Computed values

formula; space group; theory; result
YBa2F7; Pnma; r²SCAN; "energy above hull 113 meV/atom; cohesive energy 5.66 eV/atom; density 4.15 g/cm³"
beta-cadmium(II) oxalate; -; r²SCAN; "energy above hull 86 meV/atom; cohesive energy 5.23 eV/atom; density 4.03 g/cm³"
LiAt·H2O; Pmma; r2SCAN+rVV10; "energy above hull 0.0 meV/atom; density 4.79 g/cm³; formation energy with spin-orbit coupling -1.103 eV/atom"
Y5As2O10Br; C2/m; r²SCAN; "energy above hull 3 meV/atom; cohesive energy 6.22 eV/atom; density 5.27 g/cm³"